Calculated properties

| compound | system | method | remark | intrinsic E_c from the steepest slope of the path (forward) [MV/cm] | ideal coercive field from the steepest point of the switching energy profile, backward [MV/cm] |
|---|---|---|---|---|---|
| Pca2₁ HfO2 with Mg on 3.12% and Ta on 6.25% of the cation sites | stress-free, one quasi-random Hf29Ta2MgO64 cell, uniform polarization reversal with the polar and spacer layers swapping roles | r²SCAN | the same calculation in r2SCAN+rVV10 missed its lab check; real films switch at far lower fields | 16.9 | 21.3 |
| Pca2₁ ZrO2 with 6.25% Ca on cation sites, compensated by vacancies on 3.12% of O sites | (001) film at +2% biaxial strain, one quasi-random Zr30Ca2O62 cell, uniform polarization reversal with the polar and spacer layers swapping roles | r²SCAN | the same calculation in r2SCAN+rVV10 missed its lab check; the polar phase is strongly distorted; real films switch at far lower fields | 3.6 | 1.4 |
| polar orthorhombic (Pca21) HfO2 with Y on 6.25% of the cation sites and compensating vacancies on 1.56% of the O sites | (001) film at -3% biaxial strain, one quasi-random Hf30Y2O63 cell, uniform polarization reversal with the polar and spacer layers swapping roles | LDA | the same calculation in r2SCAN+rVV10 missed its lab check; real films switch at far lower fields | 13.2 | 10.2 |
| Pca2₁ ZrO2 with Sr on 3.12% and W on 3.12% of the cation sites | stress-free, one quasi-random Zr30SrWO64 cell, uniform polarization reversal through the tetragonal structure | GGA-PBEsol | the same calculation in r2SCAN+rVV10 missed its lab check; real films switch at far lower fields | 9.3 | 7.2 |
| polar orthorhombic (Pca21) Hf0.75Zr0.25O2 with Ca on 6.25% of the cation sites and compensating vacancies on 3.12% of the O sites | stress-free, one quasi-random Hf23Zr7Ca2O62 cell, uniform polarization reversal through the tetragonal structure | GGA-PBEsol | the same calculation in r2SCAN+rVV10 missed its lab check; the tetragonal structure is distorted; real films switch at far lower fields | 13.0 | 9.6 |
| Pca2₁ HfO2 with 6.25% Gd on cation sites, compensated by vacancies on 1.56% of O sites | (001) film at +3% biaxial strain, one quasi-random Hf30Gd2O63 cell, uniform polarization reversal with oxygen crossing the cation planes, through Pbcm | GGA-PBEsol | the same calculation in r2SCAN+rVV10 missed its lab check; real films switch at far lower fields | 16.9 | 16.4 |
| ferroelectric Pca21-phase HfO2 with uncompensated V_O (3.12% of O sites) | (111) film at 0% biaxial strain, Hf32O62 cell, uniform polarization reversal with oxygen crossing the cation planes, through Pbcm | r²SCAN | the same calculation in r2SCAN+rVV10 missed its lab check; real films switch at far lower fields | 17.6 | 17.6 |
| Mg/Zr co-substituted wurtzite AlN with cation-site fractions of 8.33% Mg and 8.33% Zr | (0001) film at -3% biaxial strain, one quasi-random Al40Mg4Zr4N48 cell, uniform polarization reversal through the layered hexagonal structure | LDA | the same calculation in r2SCAN+rVV10 missed its lab check; real films switch at far lower fields | 42.1 | 41.7 |
| Ga/La co-substituted wurtzite AlN with cation-site fractions of 8.33% Ga and 8.33% La | stress-free, one quasi-random Al40Ga4La4N48 cell, uniform polarization reversal through the layered hexagonal structure | GGA-PBEsol | the same calculation in r2SCAN+rVV10 missed its lab check; real films switch at far lower fields | 30.0 | 29.3 |
| polar orthorhombic (Pca21) ZrO2 with Al on 3.12% of the cation sites and Cl on 1.56% of the anion sites | stress-free, one quasi-random Zr31AlO63Cl cell, uniform polarization reversal with the polar and spacer layers swapping roles | LDA | the same calculation in r2SCAN+rVV10 missed its lab check; real films switch at far lower fields | 9.0 | 5.1 |
| wurtzite Al0.75Sc0.25N with oxygen substituted on 6.25% of anion sites and a compensating cation-vacancy concentration of 2.08% of cation sites | (0001) film at 0% biaxial strain, one quasi-random Al35Sc12N45O3 cell, uniform polarization reversal through the layered hexagonal structure | LDA | the same calculation in r2SCAN+rVV10 missed its lab check; real films switch at far lower fields | 24.8 | 23.6 |
| Pca2₁ ZrO2 with Sr on 3.12% and Ta on 6.25% of the cation sites | stress-free, one quasi-random Zr29Ta2SrO64 cell, uniform polarization reversal with the polar and spacer layers swapping roles | LDA | the same calculation in r2SCAN+rVV10 missed its lab check; real films switch at far lower fields | 9.9 | 10.3 |
| La-doped ferroelectric orthorhombic HfO2 (Pca2_1, 12.5% of cation sites) with charge-compensating vacancies on 3.12% of the O sites and the dopants successively filling adjacent cation planes perpendicular to the a axis | stress-free, Hf28La4O62 cell, uniform polarization reversal with oxygen crossing the cation planes, through Pbcm | r²SCAN | the same calculation in r2SCAN+rVV10 missed its lab check; includes an atom's hop to another site; real films switch at far lower fields | 19.6 | 19.7 |
| Pca2₁ HfO2 with 6.25% Nd on cation sites, compensated by vacancies on 1.56% of O sites | (111) film at 0% biaxial strain, one quasi-random Hf30Nd2O63 cell, uniform polarization reversal with the polar and spacer layers swapping roles | LDA | the same calculation in r2SCAN+rVV10 missed its lab check; real films switch at far lower fields | 13.7 | 7.7 |
| Pca2₁ HfO2 with 6.25% Sc on cation sites, compensated by vacancies on 1.56% of O sites | (111) film at +1% biaxial strain, one quasi-random Hf30Sc2O63 cell, uniform polarization reversal with the polar and spacer layers swapping roles | r2SCAN+rVV10 | this method missed its lab check; another path to the same state is lower; real films switch at far lower fields | 17.5 | 16.0 |
| polar orthorhombic (Pca21) HfO2 with Al on 12.5% of the cation sites and compensating vacancies on 3.12% of the O sites | (111) film at 0% biaxial strain, one quasi-random Hf28Al4O62 cell, uniform polarization reversal with oxygen crossing the cation planes, through Pbcm | r²SCAN | the same calculation in r2SCAN+rVV10 missed its lab check; a more distorted form of the stress-free polar phase is lower; real films switch at far lower fields | 21.1 | 18.6 |